Calculated properties

V_O–N complex near the a-Al₂O₃/a-InGaZn₄O₇ interface (at a depth of 6.4 Å in amorphous InGaZn₄O₇ from interface 1) was studied in DFT-HSE06 (remark: one site in one model; the passivant doesn't stay bonded at the defect; a nearby site is lower; a lower state of another sort isn't counted; includes a wider rearrangement of the stack; this method missed its lab check), where its thermodynamic transition level ε(+5/+3) relative to the valence band maximum of amorphous InGaZn₄O₇ equals 1.40 eV and its thermodynamic transition level ε(+5/+2) relative to the valence band maximum of amorphous InGaZn₄O₇ equals 1.34 eV.